{"compound": "CdAt2", "space_group": "P-3m1", "system": "nanosheet, thickness of 2 layers", "method": "PBEsol", "ionization potential [eV]": 5.76}
{"compound": "silicon ditelluride", "space_group": "P2_1/c", "system": "nanosheet, layer number N = 1", "method": "r²SCAN+D3(BJ)", "ionization potential [eV]": 5.34}
{"compound": "Cd2SSe", "space_group": "Pmmn", "system": "(100)-oriented surface, film thickness 7.8 Å", "method": "r²SCAN+D3(BJ)-ATM", "ionization potential [eV]": 5.31}
{"compound": "Rb2MgHF3", "system": "slab model of the (100) surface, ~10 Å thick ({100} of the parent tetragonal lattice), outermost Rb replaced by Cs", "method": "HSE06", "ionization potential [eV]": 4.89}
{"compound": "GaAl4PSb4", "space_group": "Imm2", "system": "(100) surface, 6.4 Å film", "method": "PBEsol", "ionization potential [eV]": 5.05}
{"compound": "double perovskite La2FeCoO6", "space_group": "R-3", "system": "(11-20)-oriented surface, film thickness 10.9 Å", "method": "r2SCAN", "ionization potential [eV]": 5.13}
{"compound": "ScInSe2", "space_group": "R-3m", "system": "(11-20) surface, 9.6 Å film", "method": "MS2", "ionization potential [eV]": 4.12}
{"compound": "Y3ScC2Se2", "space_group": "P3m1", "system": "(11-20) surface, 5.5 Å film", "method": "HSE06", "ionization potential [eV]": 3.96}
{"compound": "Al2Te5", "space_group": "C2/m", "system": "nanosheet, thickness of 2 layers", "method": "HSE06+D3", "ionization potential [eV]": 5.23}
{"compound": "Al4AsSb3", "space_group": "P3m1", "system": "(11-20)-oriented surface, film thickness 6.4 Å", "method": "EV93", "ionization potential [eV]": 4.82}
{"compound": "Mg2SSe", "space_group": "Pmmn", "system": "(010) surface, 10.6 Å film", "method": "LDA", "ionization potential [eV]": 5.16}
{"compound": "PdTl2Br2Cl4", "space_group": "I4/mmm", "system": "(101)-oriented surface, film thickness 11.3 Å", "method": "mTASK", "ionization potential [eV]": 7.14}
{"compound": "scandium sesquitelluride", "space_group": "Fddd", "system": "(001)-oriented surface, film thickness 18.2 Å", "method": "PBEsol", "ionization potential [eV]": 4.73}
{"compound": "AsSe2", "space_group": "C2/m", "system": "nanosheet, layer number N = 1", "method": "HSE12s", "ionization potential [eV]": 5.41}
{"compound": "HfZr2SiC4", "space_group": "P3m1", "system": "(11-20)-oriented surface, film thickness 6.9 Å", "method": "PBEsol", "ionization potential [eV]": 3.24}
{"compound": "calcium fluorotitanate", "system": "slab model of the (001) surface, ≈8 Å thick, F → Cl substitution at the outermost F sites", "method": "PBEsol", "ionization potential [eV]": 8.16}
{"compound": "PbTe2", "space_group": "Pnnm", "system": "(001)-oriented surface, film thickness 9.5 Å", "method": "r2SCAN", "ionization potential [eV]": 4.57}
{"compound": "PdSnS4", "space_group": "P2/m", "system": "nanosheet, layer number N = 1", "method": "LDA", "ionization potential [eV]": 6.38}
{"compound": "InGa2P3", "space_group": "C2/m", "system": "(100)-oriented surface, film thickness 6.0 Å", "method": "HSE06", "ionization potential [eV]": 4.99}
{"compound": "RhGeTe", "space_group": "Pbca", "system": "(001)-oriented surface, film thickness 11.5 Å", "method": "PBEsol", "ionization potential [eV]": 5.10}
{"compound": "FrK2NbO4", "space_group": "I-42m", "system": "(100) surface, 9.7 Å film", "method": "HISS", "ionization potential [eV]": 6.90}
{"compound": "CsPdBr3", "space_group": "C2/c", "system": "(110)-oriented surface, film thickness 12.7 Å", "method": "r2SCAN", "ionization potential [eV]": 5.32}
{"compound": "ZrPt4S5Se5", "space_group": "Cm", "system": "sheet, 2 layers", "method": "HSE06+D3(BJ)", "remark": "doubtful", "ionization potential [eV]": 6.01}
{"compound": "KTaN2", "space_group": "I-42d", "system": "(110) surface, 6.1 Å film", "method": "r²SCAN+rVV10", "ionization potential [eV]": 3.59}